DFT results

DFT (r2SCAN) gives InNiPd4 [No. 65] a d_max from Pd to its first coordination shell of 2.834 Å.
DFT (r2SCAN) gives HfPdSi [Pnma] (-3% biaxial strain in the (001) plane) a d_max from Pd to its first coordination shell of 3.099 Å and a strain perpendicular to the (001) plane of 2.380 %.
DFT (r2SCAN) predicts that GaPd6Zr [No. 38] (+0.5% biaxial strain parallel to (001)) has a d_max from Pd to its first coordination shell of 2.891 Å and a strain perpendicular to the (001) plane of -0.456 %.
DFT-PBEsol predicts that Fe2Pd6V [No. 69] (-2% uniaxial deformation along [001]) (remark: doubtful) has a d_max from Pd to its first coordination shell of 2.837 Å and an average Poisson strain of 0.779 %.
DFT (r2SCAN) gives Ag2BaPd [No. 63] a d_max from Pd to its first coordination shell of 3.331 Å.
DFT (r2SCAN) gives CuNiPd2Sn4 [No. 12] (+1.2% uniaxial deformation along [001]) a d_max from Pd to its first coordination shell of 2.754 Å and an average Poisson strain of -0.469 %.
DFT (r2SCAN) predicts that NbPdSi [No. 62] (+2.4% biaxial strain parallel to (010)) has a d_max from Pd to its first coordination shell of 2.529 Å and a strain perpendicular to the (010) plane of -2.965 %.
DFT (r2SCAN) predicts that In4PbPd6Sn [No. 12] (-0.5% biaxial strain parallel to (100)) has a d_max from Pd to its first coordination shell of 3.569 Å and a strain perpendicular to the (100) plane of 0.607 %.
DFT-PBEsol predicts that Mn3FePd4 [P2/m] (-1% biaxial strain in the (001) plane) has a d_max from Pd to its first coordination shell of 2.909 Å and a strain perpendicular to the (001) plane of 0.730 %.
DFT (r2SCAN) predicts that Ge2NiPd [No. 11] (-2.4% uniaxial deformation along [001]) has a d_max from Pd to its first coordination shell of 2.909 Å and an average Poisson strain of 0.862 %.
DFT-PBEsol predicts that Co3Fe5NiPd [No. 8] (+0.75% uniaxial deformation along [010]) has a d_max from Pd to its first coordination shell of 2.850 Å and an average Poisson strain of -0.249 %.
DFT (r2SCAN) gives AgBaBiPdSb [No. 28] (at 6 GPa) a d_max from Pd to its first coordination shell of 2.773 Å and a relative change in volume ΔV/V0 of -7.562 %.
DFT (r2SCAN) predicts that AuCuPd4Sn4 [No. 6] (+2.4% uniaxial deformation along [010]) has a d_max from Pd to its first coordination shell of 3.077 Å and an average Poisson strain of -0.804 %.
DFT (r2SCAN) predicts that PdSn3 [No. 64] (+2% biaxial strain parallel to (100)) has a d_max from Pd to its first coordination shell of 2.939 Å and a strain perpendicular to the (100) plane of -1.630 %.
DFT (r2SCAN) predicts that P2Pd8Sb [No. 12] (+0.75% biaxial strain parallel to (100)) has a d_max from Pd to its first coordination shell of 2.499 Å and a strain perpendicular to the (100) plane of -0.769 %.
DFT-PBEsol predicts that Cu3MnNiPd4 [No. 42] (at 6 GPa) has a d_max from Pd to its first coordination shell of 2.759 Å and a relative change in volume ΔV/V0 of -2.986 %.